Q: What does r2SCAN-D4//ωB97X-D3(BJ) give for the gas-phase dissociative electron attachment e⁻ + PtMe3 → PtMe2⁻ + CH3 (remark: not checked against measurements)?
A: The thermochemical threshold at 0 K is 0.43 eV.

Task: estimate the DFT-LDA result for a 3-layer stack of WSi2N4 in AbBcBbA BcCaCcB CaAbAaC stacking (anion positions in capital letters, lowest atomic plane first) (remark: not checked against measurements).
Answer: interplanar spacing across the van der Waals gap between layers 1 and 2 from the bottom 3.000 Å and interplanar spacing across the van der Waals gap between layers 2 and 3 from the bottom 3.000 Å

Q: What does r2SCAN+rVV10 give for 2-atom Ti cluster on H-passivated Si(111) with one H per surface Si atom (best structure found, including reacted configurations) (remark: it reacts with the surface, and a lower structure may well be missing)?
A: The shortest Ti-Ti distance in the cluster is 2.55 Å, the d_min(H_surf) is 1.81 Å, the net Hirshfeld spin moment of the cluster is 0.0 Bohr magnetons and the adhesion energy relative to the free cluster frozen in its supported geometry (positive = bound) is 5.54 eV.

Task: estimate the r2SCAN meta-GGA result for an O atom (bonded to 1 In, 1 Ga and 1 Zn; 2.67 Å from the defect) at interstitial H (charge +1; as a hydroxyl; nearest metals In at 2.6 Å, In at 2.8 Å, In at 2.8 Å, In at 3.0 Å and Ga at 3.1 Å) in amorphous In-Ga-Zn-O (In:Ga:Zn = 2:1:1) (remark: not checked against measurements; a learned potential made the glass; without the cell's charged background, about 0.2 eV higher per unit of positive charge; with the core hole its sign may differ).
Answer: O 1s XPS binding energy shift (initial-state approximation) referenced to the mean of all O sites in the defect-free film 0.12 eV and O 1s binding energy shift without final-state effects, relative to the same atom in the absence of the defect 0.10 eV

Task: estimate the DFT (PBEsol) result for the band of the bend of OH bonded to Hf (mixed with the torsion of OH bonded to Si; Hf-O stretch of OH bonded to Hf; one mode per cell) at the reacting site after the step Hf-O-H* + ZrCl4 → Hf-O-ZrCl3* + HCl (earlier: HfCl4 binds at O-H and loses Cl as HCl, then H2O replaces the grafted group's Cl with OH, releasing HCl (three times)) on (101)-oriented alpha-cristobalite SiO₂ with 4.9 Q3 Si-OH surface sites per nm² (in-plane cell area of 1.6 nm²) (remark: not checked against measurements; the product may have lower forms).
Answer: absolute IR intensity A per cell (E-field perpendicular to the surface) 8.6 km/mol

Task: estimate the DFT (PBEsol) result for the tetragonal (P42/nmc) phase of ZrO₂ doped with Sc on 18.8% of cation sites, with 4.69% of the O sites vacant for charge compensation (fully relaxed Zr₂₆Sc₆O₆₁ supercell, one special quasi-random structure) (remark: not checked against measurements).
Answer: orientationally averaged ε∞ 5.43

Task: estimate the r2SCAN meta-GGA result for substitutional Al on an Ga site near the amorphous SiO₂/amorphous InGaZnO₄ interface (6.4 Å from interface 1 on the amorphous InGaZnO₄ side) (remark: one site in one model; shallow levels aren't counted).
Answer: charge state stable throughout the band gap of amorphous InGaZnO₄ 0.00 e

Q: What does r2SCAN+rVV10 give for HCl/MgO(100) (8.5 molecules nm⁻² adsorbed on the clean surface) (surface area of 1.41 nm² per cell) (remark: a rebuilt layer, which a real surface needn't reach)?
A: The mean Bader charge of lifted surface Mg bonded to 4 Cl from the added atoms, before modification is 1.74 e and the post-modification mean Bader charge, lifted surface Mg bonded to 4 added Cl is 1.73 e.